| Compound | Theory | Hf-C bond length in the transition state (breaking bond) [angstrom] | Magnitude of the TS imaginary frequency with the slab atoms held fixed [cm-1] | Q_ads^TS (Bader, net) [e] | ZPE(TS) − ZPE(reactant state) [eV] |
|---|---|---|---|---|---|
| dissociation of adsorbed Hf(CH3O)(CH3) to adsorbed Hf(CH3O) and CH3 on Si-terminated HfSi(210) (lattice constants b < c < a) | rev-vdW-DF2 | 3.95 | 126 | -0.28 | -0.01 |